An In atom (bonded to 6 O; 3.77 Å from the defect) (the lower in shift of 2 such) at an O vacancy holding two H (charge 0; as two H on metals; the missing O was bonded to 2 In and 1 Zn; nearest metals Zn at 2.0 Å, In at 2.2 Å, In at 2.5 Å, Zn at 2.7 Å and In at 3.5 Å) in a-InZnO (In:Zn = 5:1) was studied in r²SCAN (remark: not checked against measurements; a learned potential made the glass; includes a lasting rearrangement of the glass; with the core hole its sign may differ), where its initial-state In 1s binding energy relative to the average for indium in the defect-free film equals -0.24 eV and its initial-state In 1s core-level binding energy shift relative to the same atom in the defect-free structure equals -0.06 eV.